4H-SiC [P63mc], Be on Si's site next to interstitial O, in its lowest form at each charge by r²SCAN (remark: not checked against measurements) => lowest principal value of the elastic dipole (positive if it expands the crystal) (charge 0) -6.9 eV, middle principal value of the elastic dipole (positive if it expands the crystal) (charge 0) 8.4 eV, highest principal value of the elastic dipole (positive if it expands the crystal) (charge 0) 19.9 eV
wurtzite GaN, Mo interstitial defect (Mo_{i}), in the lowest form on its migration path by GGA-PBEsol (remark: a rival form or path lies close; the supercell may bias an open shell's anisotropy; not checked against measurements) => lowest principal value of the elastic dipole (positive if it expands the crystal) (charge +2, Fermi level at the valence band top) 14.7 eV, middle principal value of the elastic dipole (positive if it expands the crystal) (charge +2, Fermi level at the valence band top) 22.9 eV, highest principal value of the elastic dipole (positive if it expands the crystal) (charge +2, Fermi level at the valence band top) 27.8 eV
ferroelectric orthorhombic HfO2, defect pair of a substitutional Ta impurity at the Hf site and a substitutional Y impurity at the Hf site (Ta_{Hf}–Y_{Hf}), in its lowest form at each charge by HSE (remark: not checked against measurements) => lowest principal value of the elastic dipole (positive if it expands the crystal) (charge 0) 2.4 eV, middle principal value of the elastic dipole (positive if it expands the crystal) (charge 0) 4.2 eV, highest principal value of the elastic dipole (positive if it expands the crystal) (charge 0) 8.2 eV